Calculated properties

trigonal BaCa(CO3)2 (barium calcium carbonate) (P321, no. 150) was studied in r²SCAN, where its E_hull equals 0.0 meV atom⁻¹, its cohesive energy of the solid equals 6.08 eV atom⁻¹ and its ρ equals 3.70 g/cc. As measured, it has a density of 3.6 g/cm³ (paralstonite).